## isolated neutral Ne–Se atom pair, lowest electronic state found, relative to the separate atoms
scalar-relativistic MP2 results
remark: not checked against measurements
interaction energy at a separation of 1.6 Å: 4.526 eV
interaction energy at a separation of 1.8 Å: 2.732 eV
interaction energy at a separation of 2 Å: 1.671 eV
interaction energy at a separation of 2.2 Å: 0.839 eV
interaction energy at a separation of 2.4 Å: 0.409 eV
interaction energy at a separation of 2.6 Å: 0.192 eV

## clean monoclinic ZrO2(-111) surface, O atom (in OH; bonded to H, and to Zr of the surface; accepting an H bond from O) of reacted H2O (split into OH (on Zr) and H (on O)), coverage 0.75 per nm²
r²SCAN ΔSCF on r²SCAN+rVV10 geometries results
remark: its lab check passed, but had no case like this; other products may be lower
EB(O 1s) (adsorbate-free surface E_vac = 0, calibrated to one experimental line): 535.87 eV
O 1s relative binding energy (substrate line set to zero): 0.72 eV
initial-state O 1s chemical shift referenced to the substrate signal: -0.50 eV
O 1s final-state shift vs. the substrate line: 1.22 eV

## Ru-site vacancy at the Al/Ru-terminated surface of the Os2Al3-type Ru2Al3(112) slab, ideal cut, lowest-energy termination
r²SCAN results
remark: this method missed its lab check on pure metals' adatoms; a lower path may exist; uses lower magnetic states in which it wasn't relaxed; this ideal face wouldn't be stable in equilibrium
diffusion barrier Em perpendicular to [-110]: 3.81 eV

## w-AlN, Hf incorporated on the Al sublattice (Hf(Al)), charge +1, no free-carrier scattering, averaged over directions
r²SCAN + T-matrix and Boltzmann transport results
remark: this method missed its lab check on dopants that give free carriers; the defect's scattering is probably a little low
number density of defects degrading the 300 K lattice thermal conductivity by 10%: 1.4e+18 cm⁻³
number density of defects degrading the 300 K lattice thermal conductivity by 50%: 3.6e+19 cm⁻³